Simulation summary

formula & case & functional & result \\
\hline
gaseous ZrCl3(hfac) & name: trichloro(hexafluoroacetylacetonato)zirconium & ωB97X-D3(BJ) & Hirshfeld charge on the Zr atom 0.65 e; least positive Hirshfeld charge on one Cl atom -0.20 e; most positive Hirshfeld charge on one Cl atom -0.18 e; Hirshfeld charge on the hexafluoroacetylacetonato ligand -0.10 e \\
gaseous Zr(GeH3)(NMe2)3⁻ & doublet, anion of: tris(dimethylamido)(germyl)zirconium & ωB97X-D3(BJ) & Hirshfeld charge on the Zr atom 0.44 e; Hirshfeld charge on the germyl ligand -0.48 e; least positive Hirshfeld charge on one dimethylamido ligand -0.35 e; most positive Hirshfeld charge on one dimethylamido ligand -0.29 e; Hirshfeld spin population on the Zr atom 0.74; Hirshfeld spin population on the germyl ligand 0.11 \\
gaseous Zr(GeH3)Cl3⁺ & doublet, rearranged, cation of: trichloro(germyl)zirconium & ωB97X-D3(BJ) & Hirshfeld charge on the Zr atom 0.70 e; Hirshfeld charge on each Cl atom -0.06 e; Hirshfeld spin population on the Zr atom 0.18; Hirshfeld spin population on each Cl atom 0.02 \\